{"compound": "Sn substituting for Al at the Σ3 (111)[1-10] symmetric tilt grain boundary in IrAl with the CsCl structure", "system": "substitutional at the most open Al site, one solute per 0.62 nm²", "method": "DFT-r2SCAN", "remark": "not checked against measurements", "bulk-to-segregation-site energy difference for the solute, substitutional in bulk IrAl as reference (negative = exothermic segregation) [eV]": -2.63}
{"compound": "P on the Al site at the coincidence interface between IrAl(110) and O-terminated α-quartz SiO2(0001)", "system": "solute coverage 1 atom per 1.27 nm², 10:6 coincidence cell, 0° rotation, SiO2 strained 1.4% and -0.6%", "method": "DFT-r2SCAN", "remark": "not checked against measurements; an idealized interface, with no sites tried inside the SiO2; the partner has distorted; the host has moments that may be an artifact", "lowest segregation energy, referenced to a substitutional site in bulk IrAl (negative values favour segregation) [eV]": -3.05}